{"compound": "AlSc3N4", "space_group": "#31", "method": "r2SCAN meta-GGA", "crystal density [g cm⁻³]": 4.10, "energy relative to competing phases [meV per atom]": 49, "atomisation energy per atom [eV atom⁻¹]": 6.35}